Computed values

Task: estimate the HSE result for the N–N complex (N_{O}–N_{O}) in quartz-type GeO2 (charge +1, spin 1/2, about C1 symmetry, nucleus: Ge with 3 O at 1.72 to 1.75 Å and 1 N at 1.96 Å, 3.04 Å from the atom with the most spin) (remark: the isotropic part lacks core polarization).
Answer: isotropic ⁷³Ge hyperfine coupling a 3.33 MHz and axial ⁷³Ge hyperfine coupling b (A∥ = a + 2b) -0.66 MHz

Task: estimate the DD-PBE0 on HSE06 geometries result for interstitial Cr in diamond-cubic Ge (space group Fd-3m) (at the measured lattice, charge +1, spin 5/2, about Td symmetry, nucleus: Ge with 4 Ge at 2.45 to 2.51 Å and 1 Cr at 2.86 Å, 2.86 Å from the atom with the most spin, mean of 6 alike) (remark: the isotropic part lacks core polarization).
Answer: isotropic ⁷³Ge hyperfine coupling a -1.44 MHz and axial ⁷³Ge hyperfine coupling b (A∥ = a + 2b) -0.62 MHz

Q: What does HSE give for Hg on the Si site in zinc-blende SiGe (an ordered alloy, charge 0, spin 1, about C3v symmetry, nucleus: Ge with 3 Si at 2.37 Å and 1 Hg at 2.49 Å, 4.23 Å from the atom with the most spin) (remark: the ground state is unsure; the isotropic part lacks core polarization)?
A: The isotropic ⁷³Ge hyperfine coupling a is 6.50 MHz and the axial ⁷³Ge hyperfine coupling b (A∥ = a + 2b) is 0.49 MHz.

Q: What does DD-PBE0 on HSE06 geometries give for the N–Ge complex (N_{O}–Ge_{Al}) in sapphire (Al2O3) (charge -1, spin 1/2, about C1 symmetry, nucleus: Ge with 1 N at 1.79 Å and 4 O at 1.98 to 2.21 Å, part of the defect and with the most spin) (remark: this charge is never the stable one; the isotropic part lacks core polarization)?
A: The isotropic ⁷³Ge hyperfine coupling a is -1326 MHz and the axial ⁷³Ge hyperfine coupling b (A∥ = a + 2b) is -12.2 MHz.

Q: What does HSE give for the Ti–Ge complex (Ti_{Ga}–Ge_{Ga}) in monoclinic Ga2O3 (charge +1, spin 1/2, on the Ga site with 4 O at a mean 1.84 Å and the Ga site with 6 O at a mean 2.00 Å, about C1 symmetry, nucleus: Ge with 4 O at 1.75 to 1.77 Å, part of the defect, 3.34 Å from the atom with the most spin) (remark: rough, as it's sensitive to the k-mesh; the isotropic part lacks core polarization)?
A: The isotropic ⁷³Ge hyperfine coupling a is -9.64 MHz and the axial ⁷³Ge hyperfine coupling b (A∥ = a + 2b) is -0.26 MHz.

Q: What does HSE give for the Ti–Ge complex (Ti_{Al}–Ge_{Al}) in w-AlN (charge -1, spin 1/2, about Cs symmetry, nucleus: Ge with 3 N at 1.96 to 1.98 Å and 1 Ti at 2.62 Å, part of the defect, 2.62 Å from the atom with the most spin) (remark: the isotropic part lacks core polarization)?
A: The isotropic ⁷³Ge hyperfine coupling a is 50.1 MHz and the axial ⁷³Ge hyperfine coupling b (A∥ = a + 2b) is 1.13 MHz.